Simulation summary

NiGe$_7$V$_8$O$_{32}$ in Fmm2; r²SCAN+U; maximum atomic magnetic moment μ$_{max}$: 1.65 Bohr magnetons; saturation magnetic polarisation J$_s$: 0.00 T; magnetic energy difference ΔE = E$_{other}$ − E$_{FM}$ (lowest-energy other order): -6 meV per magnetic atom
Sn$_7$PbSr$_8$K$_8$HBr$_2$Cl$_{36}$F in P1; r2SCAN; bulk modulus: 23 GPa
Li$_3$NaRb$_4$O$_4$ in Cm; r²SCAN+rVV10; shear elastic modulus: 17 GPa; Young's modulus of elasticity: 44 GPa
Mn$_2$CuO$_4$ in Imma; r²SCAN+U; maximum atomic magnetic moment μ$_{max}$: 3.49 Bohr magnetons; modulus of the electron spin polarization P(E$_F$): 100 %; magnetic energy difference ΔE = E$_{other}$ − E$_{FM}$ (lowest-energy other order): 20.6 meV per magnetic atom
TiAlO₃ in C2; r²SCAN+U; ΔE$_f$: -3.2 eV atom⁻¹
Ga$_2$Rh$_2$Ca in Fddd; r2SCAN; net magnetic moment μ: 0.0 μB/atom
Al$_2$Ni$_8$O$_{11}$ in P-3m1; r²SCAN+U; average volume per atom: 10 Å3/atom
Sn$_7$PtSr$_{16}$O$_{32}$ in P2/m; r²SCANh; density ρ: 5.95 g cm⁻³